DFT results

PBE+D2 predicts that the (11-20) surface of Al2CS (R3m) (10.4 Å film) (remark: doubtful: it includes the strain energy of another functional's geometry) has a surface formation energy of 1.42 J m-2.
r2SCAN gives SrSnP(100) surface (P4/nmm, #129) (4.3 Å film) (remark: doubtful: it includes the strain energy of another functional's geometry) a surface formation energy of 0.73 J m-2.
LDA gives L10 NiCu(110) surface (14.0 Å film) (remark: doubtful: it includes the strain energy of another functional's geometry) a surface formation energy of 2.46 J m-2.
PBE predicts that Ta2WMo2(010) surface (Fmmm, #69) (4.6 Å film) (remark: doubtful: it includes the strain energy of another functional's geometry) has a surface formation energy of 2.79 J m-2.
PBEsol predicts that TaWMoP3(11-20) surface (P3m1, #156) (6.5 Å film) has a surface formation energy of 2.68 J m-2.
SevenNet-0 (machine-learned potential) gives fergusonite LuTaO4(010) surface (C2/c, #15) (16.3 Å film) a surface formation energy of 1.26 J m-2.
PET-MAD-S 1.6 (machine-learned potential) predicts that Pt2Bi3Sb(0001) surface (R-3, #148) (4.0 Å film) has a surface formation energy of 0.44 J m-2.
r²SCAN+D3(BJ) predicts that the (100) surface of Ga2AsCl (Pmn21) (7.9 Å film) (remark: doubtful: it includes the strain energy of another functional's geometry) has a surface formation energy of 0.26 J m-2.
SevenNet-0 (machine-learned potential) predicts that BaPbSSe(11-20) surface (R3m, #160) (6.8 Å film) has a surface formation energy of 0.48 J m-2.
MACE-MPA-0+D3(BJ) (machine-learned potential) predicts that wurtzite GaSb(10-10) surface (P63mc, #186) (15.2 Å film) has a surface formation energy of 0.60 J m-2.
PBE predicts that cubic SnTe(001) surface (12.6 Å film) (remark: doubtful: it includes the strain energy of another functional's geometry) has a surface formation energy of 0.13 J m-2.
PBEsol gives Ba2CaF6(11-20) surface (P-3m1, #164) (6.3 Å film) a surface formation energy of 0.43 J m-2.